First-principles data

Within r2SCAN+rVV10, the InP(110) surface carrying 10.9 adsorbed bromine atoms per nm², with no adsorbates beforehand (1.47 nm² cell) (remark: a rebuilt layer, which a real surface needn't reach; from a provisional projection) is found to have a back-bond strength as mean ICOHP before modification, In–P bonds that stay intact at surface In bonding to 1 added Br of -4.33 eV and a back-bond strength as mean ICOHP after modification, intact In–P bonds of surface In bonded to 1 added Br of -4.20 eV.